Within GGA-PBEsol, Mg5PbS2Se4 (Cm) is found to have a mean distance from the Mg site to its 4 nearest neighbours of 2.539 Å.

Within GGA-PBE, MgO2Sn (Pm) is found to have a mean distance from the Mg site to its 4 nearest neighbours of 2.015 Å.

Within GGA-PBEsol, ordered MgS0.25Se0.75 (Cm) is found to have a mean distance from the Mg site to its 4 nearest neighbours of 2.540 Å.

Within GGA-PBEsol, LaMg2O6Ta (C2/m) is found to have a mean distance from the Mg site to its 4 nearest neighbours of 2.016 Å.

Within GGA-PBE, MgO6P2 (C2/c) is found to have a mean distance from the Mg site to its 4 nearest neighbours of 2.056 Å.

MgSn2O3 (P21/m) was studied in GGA-PBEsol, where its mean distance from the Mg site to its 4 nearest neighbours equals 1.989 Å.

Within GGA-PBEsol, ordered Mg0.5Hg0.5Se0.25Te0.75 (Pm) is found to have a mean distance from the Mg site to its 4 nearest neighbours of 2.749 Å.

PbMg5S3Se3 (Cm) was studied in r²SCAN, where its mean distance from the Mg site to its 4 nearest neighbours equals 2.533 Å.

Within GGA-PBEsol, CdMg3O4 (Cm) is found to have a mean distance from the Mg site to its 4 nearest neighbours of 1.989 Å.

Within GGA-PBEsol, Cd3Mg3SeTe5 (Cm) is found to have a mean distance from the Mg site to its 4 nearest neighbours of 2.737 Å.

Within rev-vdW-DF2, GeMg3O4 (Cm) is found to have a mean distance from the Mg site to its 4 nearest neighbours of 2.098 Å.

Cd2Mg3Se2Te3 (Cm) was studied in r²SCAN, where its mean distance from the Mg site to its 4 nearest neighbours equals 2.724 Å.